Simulation summary

[r2SCAN meta-GGA] Hf3N4Zr (space group I4/mmm): resistivity from phonons at 300 K (in the basal plane) = 15.58 μΩ cm, resistivity from phonons at 300 K (along c) = 18.93 μΩ cm, electron-phonon coupling constant λ = 0.918, electrons' mean free path at 300 K = 4.426 nm
[SCAN+rVV10] Hg2STe (space group P-4m2), +1% equibiaxial strain in (001): calculated band gap = 0.00 eV
[r2SCAN meta-GGA] LaBN2 (space group R-3m): mean electron mass = 0.49 electron masses
[r2SCAN+rVV10] LaCo2Si2 (space group Fmmm): calculated band gap = 0.00 eV
[r2SCANh] BeHgS3Te2Zn3 (space group Cm): calculated smallest direct gap = 1.617 eV
[r2SCAN meta-GGA] GaGeNaS3Se (space group P1): hole mass (harmonic mean over directions) = 0.845 m_e, highest zone-centre vibration of the computed cell = 393.7 cm⁻¹, energy of mixing from NaGaGeS4 and NaGaGeSe4 in the I-4 structure = 0.095 meV/atom
[HSE06 hybrid DFT] PbSeTeZn (space group P3m1): volume = 33.3 Å³ per atom
[DFT (PBEsol)] Al3Ga2InN6 (space group P3m1): calculated smallest direct gap = 1.321 eV
[r2SCAN meta-GGA] AgScSe2 (space group R3m), +3% uniaxial strain parallel to [0001] (remark: without LO-TO splitting): top optical phonon = 282 cm⁻¹
[r2SCAN meta-GGA] AlCdN3Si (space group P2_1), +1.5% equibiaxial strain in (100): lowest optical phonon at the zone centre (negative if imaginary) = 111.7 cm⁻¹
[r2SCAN meta-GGA] HfN3Sc2 (space group Immm): density of states within about 0.2 eV of the Fermi level = 0.172 states/eV per atom, Drude plasma energy (mean over directions) = 5.722 eV, resistivity times mean free path, ρλ (mean over directions) = 13.60 10⁻¹⁶ Ω m²
[HSE06 hybrid DFT] CGeTaZr (space group P-6m2): volume = 15.1 Å³ per atom
[rVV10] CuS3Si (space group Pmma): calculated band gap = 0.00 eV
[rVV10] iodine trichloride (space group P-1), under 2 GPa pressure: lowest optical phonon at the zone centre (negative if imaginary) = 56.50 cm⁻¹
[HSE06+BSE] thorium dioxide (space group Fm-3m) (remark: doubtful): binding energy of the lowest direct exciton = 0.527 eV, refractive index at 589 nm with excitons = 2.184 [experiment: refractive index 2.2 (visible spectrum)]
[GW (G0W0 from HSE06)] NaB2NbO6 (space group R-3): calculated smallest direct gap = 6.231 eV
[PBEsol+D3] aluminum phosphide (space group P4_2/mnm): calculated band gap = 1.66 eV [experiment: AlP (zincblende, F-43m): band gap 2.41 eV (298 K, indirect)]
[MACE-MPA-0 (machine-learned potential)] Cd4P2RbSb (space group R-3m): elastic constant C44 = 12.50 GPa, Poisson's ratio (Hill average) = 0.309, longitudinal speed of sound in a polycrystal = 3.195 km/s, transverse speed of sound in a polycrystal = 1.681 km/s, elastic Debye temperature = 184.0 K
[HSE06 hybrid DFT] CLu4S3 (space group I4/mmm) (remark: without LO-TO splitting): top optical phonon = 512 cm⁻¹
[GW (G0W0 from r2SCAN)] CsF5RbSb (space group Amm2): calculated band gap = 7.78 eV
[HSE06 hybrid DFT] AlGa2In2Sb5 (space group R3m): volume = 31.4 Å³ per atom
[r2SCAN meta-GGA] FeInLa3 (space group P4mm): volume = 29.2 Å³ per atom
[r2SCAN meta-GGA] hafnium germanate (space group Cmmm) (remark: without LO-TO splitting): top optical phonon = 826 cm⁻¹
[r2SCAN meta-GGA] GeHf2O8Sn (space group I-4m2): energy of formation = -2.67 eV per atom
[DFT (PBEsol)] lead metaniobate (space group C2/m): transverse speed of sound in a polycrystal = 2.677 km/s, elastic Debye temperature = 363.7 K
[HSE06 hybrid DFT] B2Nb4SeSn (space group P-6m2), at the lattice parameters of Nb4B2SnS: density of states within about 0.2 eV of the Fermi level = 0.303 states/eV per atom
[r2SCAN meta-GGA] KNa2PS4 (space group I-42m): volume = 25.0 Å³ per atom
[optPBE-vdW] HfTa2W3 (space group Cmm2): volume = 17.7 Å³ per atom
[N12] CrNiSe2 (space group P-31m) (remark: not the ground state): volume = 15.2 Å³ per atom
[r2SCAN+D3(BJ)] ZrTiTe4 (space group P2/m), -3% uniaxial strain along [001], other dimensions held: mean distance to the nearest neighbour = 2.789 Å, shortest distance from Zr to its first shell of neighbours = 2.840 Å, longest distance from Zr to its first shell of neighbours = 2.872 Å
[rSCAN] C2NbTa2W (space group P3m1): density of states within about 0.2 eV of the Fermi level = 0.310 states/eV per atom
[PBE0-1/3] Al2GaIn3Sb6 (space group P31m), +1.5% equibiaxial strain in (0001): calculated band gap = 1.78 eV